orthorhombic NaCuO2 [Cmcm, #63] by BEEF-vdW, with faces that a learned potential relaxed and DFT didn't -> formation energy of a 5 nm particle, from slabs that a learned potential relaxed and DFT didn't -0.939 eV per atom
rhombohedral SrMnF6 [R-3m, #166] by r2SCAN, with faces that a learned potential relaxed and DFT didn't -> formation energy of a 5 nm particle, from slabs that a learned potential relaxed and DFT didn't -3.293 eV per atom
InSbO4 [I41md] by r2SCAN, with faces that a learned potential relaxed and DFT didn't -> formation energy of a 5 nm particle, from slabs that a learned potential relaxed and DFT didn't -1.531 eV per atom
rhombohedral CaSn2P2 [R-3m, #166] by r2SCAN+rVV10, with faces that a learned potential relaxed and DFT didn't -> formation energy of a 5 nm particle, from slabs that a learned potential relaxed and DFT didn't -0.515 eV per atom
orthorhombic EuScF5 [Immm, #71] by r2SCAN, with faces that a learned potential relaxed and DFT didn't -> formation energy of a 5 nm particle, from slabs that a learned potential relaxed and DFT didn't -4.061 eV per atom
BaTm2O4 [Pnma] by r2SCAN, with faces that a learned potential relaxed and DFT didn't -> formation energy of a 5 nm particle, from slabs that a learned potential relaxed and DFT didn't -3.536 eV per atom
trigonal BaGaSiH [P3m1, #156], face: (0 0 1) by r2SCAN, with faces that a learned potential relaxed and DFT didn't -> formation energy of a 5 nm particle, from slabs that a learned potential relaxed and DFT didn't -0.382 eV per atom
trigonal Hf2CH [P3m1, #156], face: (0 0 1) by BEEF-vdW, with faces that a learned potential relaxed and DFT didn't -> formation energy of a 5 nm particle, from slabs that a learned potential relaxed and DFT didn't -0.454 eV per atom
SrZnOSe [P63mc], face: (1 1 6) by r2SCAN, with faces that a learned potential relaxed and DFT didn't -> formation energy of a 5 nm particle, from slabs that a learned potential relaxed and DFT didn't -1.873 eV per atom
orthorhombic Ni7Cd2B7 [Imma, #74] by r2SCAN, with faces that a learned potential relaxed and DFT didn't -> formation energy of a 5 nm particle, from slabs that a learned potential relaxed and DFT didn't -0.073 eV per atom
SrGaSnH [P3m1] by r2SCAN, with faces that a learned potential relaxed and DFT didn't -> formation energy of a 5 nm particle, from slabs that a learned potential relaxed and DFT didn't -0.408 eV per atom
trigonal Ti2Ag2N [P-3m1, #164] by PBEsol, with faces that a learned potential relaxed and DFT didn't -> formation energy of a 5 nm particle, from slabs that a learned potential relaxed and DFT didn't -0.642 eV per atom